bulk self-diffusion of aluminum / RPBE (remark: the same calculation in r2SCAN missed its lab check) / VFE of Al 0.65 eV / energy required to form an Al self-interstitial 2.84 eV